With r²SCAN+rVV10, we obtain for SbPS4 (space group P-1) a ρ_calc of 3.03 g/cm³, a formation energy with respect to competing phases of -63 meV atom⁻¹ and a crystal binding energy relative to isolated atoms of 3.43 eV per atom.